Calculated properties

* La2Ru5B4 (space group Fmmm): DFT (r2SCAN) calculated density 8.68 g/cm³, energy above the lowest-energy combination of other phases 44 meV/atom, E_coh per atom 6.32 eV atom⁻¹, density of states at the Fermi energy 0.61 per eV per atom
* Tl2BiSbTe4 (space group R-3m): r²SCAN+rVV10 volume per atom 34.0 Å³ per atom
* MgCo (space group Fd-3m): DFT (r2SCAN) volume increase of the N-filled structure relative to the unfilled host 1.3 %, mean nitrogen binding energy at interstitial sites 1.42 eV, E_hull of the N-filled phase (that phase excluded from the hull) 162 meV/atom, absolute value of the volume change per inserted nitrogen atom 1.17 Å3
* Pd3Tl2S2 (space group R-3m): DFT (r2SCAN) E_form -0.42 eV atom⁻¹
* Rb2SbF5 (rubidium pentafluoroantimonate(III)) (space group Cmcm): DFT (r2SCAN) volume per atom 18.6 Å³ per atom
* MgV3O8 (space group P1): DFT (r2SCAN) modulus of elasticity in shear 60 GPa, E 158 GPa
* CaNd2Ta2N6 (space group I4/mmm): DFT (r2SCAN) modulus of elasticity in shear 79 GPa, E 202 GPa
* CePtSb (space group F-43m): DFT (r2SCAN) (remark: the magnetic order is undecided) largest atomic magnetic moment 0.91 μB, saturation magnetization 0.00 T, energy advantage of parallel spin alignment over the best alternative arrangement 0.0 meV per magnetic atom
* MnCoB3(101) slab (space group Cmcm): DFT (r2SCAN) workfunction 4.90 eV
* pseudobrookite-type Sc2TiO5: DFT (r2SCAN) computed band gap 3.62 eV
* Fe3Al8 (space group C2/c): DFT (r2SCAN) bulk modulus 114 GPa
* Sc3VO6 (space group Ia-3): r²SCAN+U+rVV10 magnetic moment 0.00 μB per atom
* LiInAs2O7 (space group C2): G0W0@r²SCAN (with r²SCAN's spin-orbit coupling added) computed lowest direct G₀W₀ quasiparticle gap including SOC 5.93 eV, computed Eg,dir − Eg (G0W0+SOC) 0.09 eV
* CaMg3Si4O12 (space group C2): DFT (r2SCAN) modulus of elasticity in shear 66 GPa, E 163 GPa
* Heusler MgNi2In: DFT (PBEsol) modulus of elasticity in shear 44 GPa, E 118 GPa
* TiV3O9 (space group Cc): PBEsol+DMFT at 600 K DMFT magnetic-ion character of the band-edge states (lesser of the two edge values, 0 if there is no gap or a broad band defines it) 42 %
* Rb2PtTe2 (space group Immm): r²SCAN+rVV10 magnetic moment 0.00 μB per atom
* KIrF6 (potassium hexafluoroiridate(V)) (space group R-3): DFT (r2SCAN) calculated density 4.91 g/cm³, energy above the lowest-energy combination of other phases -60 meV/atom, E_coh per atom 3.80 eV atom⁻¹
* Zr3RuO (space group Cmcm): DFT (r2SCAN) bulk modulus 167 GPa
* Ag2ZnGeTe4 (space group I-4): hybrid DFT (HSE06) computed band gap 0.86 eV
* layered perovskite SRO214: r²SCAN+DMFT at 600 K, paramagnetic largest DMFT instantaneous on-site magnetic moment (z component) 1.74 μB, largest long-lived local moment along one axis in paramagnetic DMFT 0.89 μB, PM-phase electronic gap within DMFT 0.0 eV
* ordered Hg0.75Cd0.25S (space group P-43m): r²SCAN+rVV10 bulk modulus 62 GPa
* LiNO3 (lithium nitrate) (space group R-3c): r²SCAN+rVV10 modulus of elasticity in shear 35 GPa, E 85 GPa
* MnGa2F6(010) slab (space group C2/c): r²SCAN+U surface energy 0.39 J/m²